Simulation summary

freestanding Hf0.5Zr0.5O2 membrane with (101) faces and 8 cation layers, derived from the tetragonal P42/nmc polymorph, indexed on a 3.6 × 3.6 × 5.2 Å cell, Hf and Zr in alternate planes, in-plane lattice relaxed, with areas as cut, bare | r²SCAN+rVV10 (remark: not checked against measurements) | interlayer spacing between cation layers 1 and 2 (numbered from the surface with the higher vacuum level) 2.974 Å | interlayer spacing between cation layers 2 and 3 (numbered from the surface with the higher vacuum level) 3.040 Å | interlayer spacing between cation layers 3 and 4 (numbered from the surface with the higher vacuum level) 3.061 Å | interlayer spacing between cation layers 4 and 5 (numbered from the surface with the higher vacuum level) 3.067 Å | interlayer spacing between cation layers 5 and 6 (numbered from the surface with the higher vacuum level) 3.061 Å | interlayer spacing between cation layers 6 and 7 (numbered from the surface with the higher vacuum level) 3.043 Å
Pca2_1 HfO2 (001) slab in vacuum (12 cation layers), polar axis [001], positive face: F⁻ added, negative face: O → F, 1 each per 26 Å² | r²SCAN+rVV10 (remark: not checked against measurements) | separation of cation layers 1 and 2 (layer 1 at the face with positive polarization charge) 2.381 Å | separation of cation layers 2 and 3 (layer 1 at the face with positive polarization charge) 2.500 Å | separation of cation layers 3 and 4 (layer 1 at the face with positive polarization charge) 2.506 Å | separation of cation layers 4 and 5 (layer 1 at the face with positive polarization charge) 2.514 Å | separation of cation layers 5 and 6 (layer 1 at the face with positive polarization charge) 2.515 Å | separation of cation layers 6 and 7 (layer 1 at the face with positive polarization charge) 2.516 Å
Pca2_1 ZrO2 (001) slab in vacuum (6 cation layers), bulk P ∥ c, 1×2 cell, 3 × [F⁻(ads) on the +P face, substitutional F_O on the −P face] per 53 Å² cell | r²SCAN+rVV10 (remark: not checked against measurements) | separation of cation layers 1 and 2 (layer 1 at the face with positive polarization charge) 2.537 Å | separation of cation layers 2 and 3 (layer 1 at the face with positive polarization charge) 2.546 Å | separation of cation layers 3 and 4 (layer 1 at the face with positive polarization charge) 2.545 Å | separation of cation layers 4 and 5 (layer 1 at the face with positive polarization charge) 2.555 Å | separation of cation layers 5 and 6 (layer 1 at the face with positive polarization charge) 2.553 Å